DFT results

[RPBE//rev-vdW-DF2] splitting of adsorbed CH3CH into adsorbed CH3C and one hydrogen adatom on the silicon-terminated (210) face of HfSi (axis lengths b < c < a): transition-state energy relative to the adsorbed reactant = 1.11 eV
[r2SCAN+rVV10//rev-vdW-DF2] the reaction MoCl5* → MoCl4* + Cl* on Mo(110) precovered with 3.6 C2H5 per nm², 1.12 nm² cell (remark: the same calculation in rev-vdW-DF2 missed its lab check on clean surfaces' barriers; the layer rearranges into a higher form than its reference, and a lower one may exist; it may split as it lands; only an estimate, as no saddle converged; further bonds break past the saddle): transition-state energy relative to the adsorbed reactant = 0.15 eV
[rev-vdW-DF2] the reaction HCl* → Cl* + H* on Si-terminated Mo5Si3(110) (remark: this method missed its lab check): transition-state energy relative to the adsorbed reactant = 0.08 eV, ETS relative to the gas-phase reactant = -0.16 eV
[optB88-vdW//rev-vdW-DF2] reaction Ta(N(CH3)2)2* → Ta(CH3NCH2)(N(CH3)2)* + H* on N-terminated ε-TaN(10-11) (remark: the same calculation in rev-vdW-DF2 missed its lab check; the barrier may be too low, as DFT didn't follow the whole path): transition-state energy relative to the adsorbed reactant = 0.43 eV
[RPBE//rev-vdW-DF2] *CH2CH → *CH2 + *CH on the Si-terminated (111) facet of C54-TiSi2: transition-state energy relative to the adsorbed reactant = 1.10 eV
[rev-vdW-DF2] the reaction SiH2I* → SiHI* + H* on Cu(111) (remark: this method missed its lab check): transition-state energy relative to the adsorbed reactant = 0.70 eV
[rev-vdW-DF2] reaction Ru(CH3NC(CH3)NCH2)(Me-amd)* → Ru(Me-amd)* + CH3NC(CH3)NCH2* on Ru(10-11), Me-amd: N,N'-dimethylacetamidinate (remark: this method missed its lab check; the barrier may be too low, as DFT didn't follow the whole path): transition-state energy relative to the adsorbed reactant = 1.18 eV
[RPBE//rev-vdW-DF2] dissociation of adsorbed CH3C into adsorbed CH2C and an adsorbed H atom on Al-terminated γ-TiAl(110): transition-state energy relative to the adsorbed reactant = 1.01 eV
[rev-vdW-DF2] the reaction Rh(CH2CHCH2)(CO)2* → Rh(CH2CHCH)(CO)2* + H* on Al/Rh-terminated RhAl(110) (remark: this method missed its lab check): transition-state energy relative to the adsorbed reactant = 1.09 eV, ETS relative to the gas-phase reactant = -1.87 eV
[r2SCAN+rVV10//rev-vdW-DF2] the reaction SiI3OH* → SiI2OH* + I* on Mo/Si-terminated tetragonal MoSi2(110) (remark: the same calculation in rev-vdW-DF2 missed its lab check; the barrier may be too low, as DFT didn't follow the whole path): transition-state energy relative to the adsorbed reactant = 0.12 eV, ETS relative to the gas-phase reactant = -2.77 eV
[r2SCAN+rVV10//rev-vdW-DF2] the reaction chain-C6* → CCCCC* + C* on Al/Ir-terminated IrAl(110), chain-C6: a chain of bare carbon atoms (remark: the same calculation in rev-vdW-DF2 missed its lab check): transition-state energy relative to the adsorbed reactant = 2.04 eV
[r2SCAN+rVV10//rev-vdW-DF2] the reaction Al(C2H5)I* → AlI* + C2H5* on Al-terminated Al3Ti(110) (remark: the same calculation in rev-vdW-DF2 missed its lab check; the top lies below the separated reactants or products): transition-state energy relative to the adsorbed reactant = 0.44 eV
[optB88-vdW//rev-vdW-DF2] splitting of surface-bound Mo(NH3)F into surface-bound Mo(NH2)F and one hydrogen adatom on the (001) face of beta-Mo2N terminated by molybdenum and nitrogen (remark: the same calculation in rev-vdW-DF2 missed its lab check): transition-state energy relative to the adsorbed reactant = 0.57 eV
[RPBE//rev-vdW-DF2] surface reaction RuH2(PF3)2_ads → RuH2(PF3)_ads + PF3_ads on RuAl(100), Al termination: transition-state energy relative to the adsorbed reactant = 1.51 eV
[rev-vdW-DF2] the reaction Ni(CH2CHCH2)2* → Ni(CH2CHCH2)(CH2CHCH)* + H* on Ni-terminated δ-Ni2Si(100) (axes b < a < c) (remark: this method missed its lab check): transition-state energy relative to the adsorbed reactant = 0.57 eV, ETS relative to the gas-phase reactant = -2.29 eV
[r2SCAN+rVV10//rev-vdW-DF2] elementary step CH3O* + * → HCHO* + H* on Ni(111) (remark: the same calculation in rev-vdW-DF2 missed its lab check): transition-state energy relative to the adsorbed reactant = 1.00 eV